Calculated properties

According to B3PW91, Al4P2BiAs (space group I-4) has a ΔH_mix relative to Al2PBi (I-42d) and Al2PAs (I-42d) of 24.18 meV atom⁻¹.